We ran DFT (PBEsol) on Mo2NiCuAl4 (space group Amm2) and found that its lowest optical phonon at the zone centre (negative if imaginary) is 45.75 cm⁻¹.
When CF4 (carbon tetrafluoride) (space group C2/c) (P = 4 GPa) is calculated with HSE06+D3, the lowest optical phonon at the zone centre (negative if imaginary) is 68.94 cm⁻¹.
We ran r2SCAN meta-GGA on alpha-lithium nitride (-2% isotropic strain within the (0001) plane) and found that its lowest optical phonon at the zone centre (negative if imaginary) is -90.54 cm⁻¹, its mean electronic relative permittivity is 5.121 and its long-wavelength refractive index (mean over directions) is 2.263. In the lab, unstrained Li3N (P6/mmm) shows a refractive index of 2.12 (at 589 nm).
We ran MACE-MPA-0+D3(BJ) (machine-learned potential) on C12H12S4 (space group P2_1/c) (P = 4 GPa) and found that its lowest optical phonon at the zone centre (negative if imaginary) is 22.08 cm⁻¹.
We ran MACE-MPA-0 (machine-learned potential) on In3BP3As (space group P3m1) and found that its lowest optical phonon at the zone centre (negative if imaginary) is 34.18 cm⁻¹.
We ran rigid-ion Morse (force field) on Ca3Sc2O6 (space group I4/mmm) and found that its lowest optical phonon at the zone centre (negative if imaginary) is -126.6 cm⁻¹.
We ran SevenNet-l3i5 (machine-learned potential) on Hf3Pt2PdAl3 (space group P-62m) and found that its lowest optical phonon at the zone centre (negative if imaginary) is 60.95 cm⁻¹.
When ordered Ga0.2Al0.8As0.2Sb0.8 (space group Cm) is calculated with MACE-MPA-0 (machine-learned potential), the lowest optical phonon at the zone centre (negative if imaginary) is 56.04 cm⁻¹.
We ran SevenNet-0+D3(BJ) (machine-learned potential) on Na2ReF6 (space group P-3m1) and found that its lowest optical phonon at the zone centre (negative if imaginary) is -113.3 cm⁻¹.
When Ga2AlPAs2 (space group P3m1) is calculated with MACE-MPA-0 (machine-learned potential), the lowest optical phonon at the zone centre (negative if imaginary) is 40.95 cm⁻¹.
We ran DFT-LDA on Fe2CoB2 (space group P4/mbm) (remark: doubtful: it relaxed to a cell whose proportions differ from the given one's by over 8%) and found that its lowest optical phonon at the zone centre (negative if imaginary) is 183.2 cm⁻¹.
We ran HSE06 hybrid DFT on MgAuZn2Ge (space group I4mm) and found that its lowest optical phonon at the zone centre (negative if imaginary) is 73.14 cm⁻¹.
When Sc3GaN4 (space group P-6m2) is calculated with MACE-MPA-0 (machine-learned potential), the lowest optical phonon at the zone centre (negative if imaginary) is 142.2 cm⁻¹.
We ran HSE12s on RuCu3Al4 (space group P4/mmm) and found that its lowest optical phonon at the zone centre (negative if imaginary) is 82.98 cm⁻¹.
We ran LDA+SOC on U2Hf (space group P6/mmm) and found that its lowest optical phonon at the zone centre (negative if imaginary) is 101.8 cm⁻¹.
When Cs2AgRhCl6 (space group Fm-3m) is calculated with PET-OMAD-S (machine-learned potential), the lowest optical phonon at the zone centre (negative if imaginary) is 51.10 cm⁻¹.
When Nb4AlGeC2 (space group P-6m2) is calculated with PET-OMat-S (machine-learned potential), the lowest optical phonon at the zone centre (negative if imaginary) is 86.77 cm⁻¹.
When ordered Ga2.5Al0.5NAs2 (space group P3m1) is calculated with PET-MAD-S 1.6 (machine-learned potential), the lowest optical phonon at the zone centre (negative if imaginary) is 44.45 cm⁻¹.
When Ag2ZnGeS2Se2 (space group Fmm2) is calculated with SevenNet-0 (machine-learned potential), the lowest optical phonon at the zone centre (negative if imaginary) is 40.83 cm⁻¹.
When TaAs (tantalum arsenide) (space group I4_1md) is calculated with PET-OMat-S (machine-learned potential), the lowest optical phonon at the zone centre (negative if imaginary) is 122.4 cm⁻¹.
We ran PET-MAD-S 1.6+D3(BJ) (machine-learned potential) on CO2 (carbon dioxide) (space group P4_2/mnm) (P = 4 GPa) and found that its lowest optical phonon at the zone centre (negative if imaginary) is 142.9 cm⁻¹.
We ran SevenNet-0 (machine-learned potential) on CsGeF3 (space group R3c) and found that its lowest optical phonon at the zone centre (negative if imaginary) is 43.12 cm⁻¹.
When YFe2S6 (space group P-31m) is calculated with DFT (PBEsol), the lowest optical phonon at the zone centre (negative if imaginary) is -72.51 cm⁻¹.
We ran HSE06 hybrid DFT on LiTlO (space group Pmmn) and found that its lowest optical phonon at the zone centre (negative if imaginary) is 29.33 cm⁻¹.